First-principles data

Mg₃IrZn₈ in #160 by r2SCAN meta-GGA => optical absorption per unit volume of a small spherical particle in water between 400 and 700 nm 9.8 μm²/μm³, optical absorption per unit volume of a small spherical particle in water between 700 and 1350 nm 3.1 μm²/μm³
Sr₄CuAgN₂ in #38 by r2SCAN meta-GGA => optical absorption per unit volume of a small spherical particle in water between 400 and 700 nm 28 μm²/μm³, optical absorption per unit volume of a small spherical particle in water between 700 and 1350 nm 4.5 μm²/μm³
Sr₂Ir₄InGa₃ in #115 by r2SCAN meta-GGA => optical absorption per unit volume of a small spherical particle in water between 400 and 700 nm 18 μm²/μm³, optical absorption per unit volume of a small spherical particle in water between 700 and 1350 nm 5.1 μm²/μm³
BaIn2Sn3 in C2/m by r2SCAN meta-GGA => optical absorption per unit volume of a small spherical particle in water between 400 and 700 nm 11 μm²/μm³, optical absorption per unit volume of a small spherical particle in water between 700 and 1350 nm 2.9 μm²/μm³
La2Ir4InGa3 in P-4m2 by r2SCAN meta-GGA => optical absorption per unit volume of a small spherical particle in water between 400 and 700 nm 14 μm²/μm³, optical absorption per unit volume of a small spherical particle in water between 700 and 1350 nm 4.8 μm²/μm³
Nb₃Rh₄Pd in #51 by r2SCAN meta-GGA => optical absorption per unit volume of a small spherical particle in water between 400 and 700 nm 9.0 μm²/μm³, optical absorption per unit volume of a small spherical particle in water between 700 and 1350 nm 3.1 μm²/μm³
Sc₂Mo₄Al₃C₃ in #63 by r2SCAN meta-GGA => optical absorption per unit volume of a small spherical particle in water between 400 and 700 nm 16 μm²/μm³, optical absorption per unit volume of a small spherical particle in water between 700 and 1350 nm 5.3 μm²/μm³
Ag6AuGe in Amm2 by r2SCAN meta-GGA => optical absorption per unit volume of a small spherical particle in water between 400 and 700 nm 19 μm²/μm³, optical absorption per unit volume of a small spherical particle in water between 700 and 1350 nm 2.6 μm²/μm³
Ti₄PN₃ in #194 by r2SCAN meta-GGA => optical absorption per unit volume of a small spherical particle in water between 400 and 700 nm 25 μm²/μm³, optical absorption per unit volume of a small spherical particle in water between 700 and 1350 nm 3.2 μm²/μm³
MgCrIr2 in P4/mmm by r2SCAN meta-GGA => optical absorption per unit volume of a small spherical particle in water between 400 and 700 nm 10 μm²/μm³, optical absorption per unit volume of a small spherical particle in water between 700 and 1350 nm 3.1 μm²/μm³
MgHf2ZrN in P4/mmm by r2SCAN meta-GGA => optical absorption per unit volume of a small spherical particle in water between 400 and 700 nm 14 μm²/μm³, optical absorption per unit volume of a small spherical particle in water between 700 and 1350 nm 5.7 μm²/μm³
Pd5CdAs in P4/mmm by r2SCAN meta-GGA => optical absorption per unit volume of a small spherical particle in water between 400 and 700 nm 18 μm²/μm³, optical absorption per unit volume of a small spherical particle in water between 700 and 1350 nm 4.5 μm²/μm³
ScPtZnAl in #216 by r2SCAN meta-GGA => optical absorption per unit volume of a small spherical particle in water between 400 and 700 nm 18 μm²/μm³, optical absorption per unit volume of a small spherical particle in water between 700 and 1350 nm 2.5 μm²/μm³
Nd₂Ni₁₂P₇ in #174 by r2SCAN meta-GGA => optical absorption per unit volume of a small spherical particle in water between 400 and 700 nm 18 μm²/μm³, optical absorption per unit volume of a small spherical particle in water between 700 and 1350 nm 6.3 μm²/μm³
LaMg₂Pt₄Al in #166 by r2SCAN meta-GGA => optical absorption per unit volume of a small spherical particle in water between 400 and 700 nm 21 μm²/μm³, optical absorption per unit volume of a small spherical particle in water between 700 and 1350 nm 3.4 μm²/μm³
full-Heusler Ru₂TiAl by r2SCAN meta-GGA => optical absorption per unit volume of a small spherical particle in water between 400 and 700 nm 6.7 μm²/μm³, optical absorption per unit volume of a small spherical particle in water between 700 and 1350 nm 7.4 μm²/μm³